At the hybrid DFT (HSE06) level, HgBiAs in R3m, No. 160 shows a theoretical band gap with spin-orbit coupling of 0.00 eV.
According to r2SCAN+U, MnIrO4 in I41md has a theoretical band gap with spin-orbit coupling of 0.00 eV.